DFT results

MACE-MPA-0 (machine-learned potential) run on Ni3In2Sn3 [R-3m] finished: lowest q = 0 optical phonon frequency ν_opt (minus sign if imaginary) = -88.57 1/cm
PBEsol run on Rb2CaF2I2 [I4/mmm] finished: lowest q = 0 optical phonon frequency ν_opt (minus sign if imaginary) = 36.56 1/cm
SevenNet-0 (machine-learned potential) run on NaDySSe [R3m] finished: lowest q = 0 optical phonon frequency ν_opt (minus sign if imaginary) = 95.71 1/cm
MACE-MPA-0 (machine-learned potential) run on Co5Pt4Ni [P3m1] finished: lowest q = 0 optical phonon frequency ν_opt (minus sign if imaginary) = 21.88 1/cm